According to Meep, on r2SCAN+rVV10, Ta3W4GeSi13 [I4mm] (remark: a lower bound) has a wire-grid extinction ratio at 365 nm of 67.6 dB.

At the Meep, on r2SCAN level, Nb2Ni3RhZn2 [Pn-3m] shows a wire-grid extinction ratio at 365 nm of 39.7 dB and a wire-grid transmittance at 365 nm of 66 %.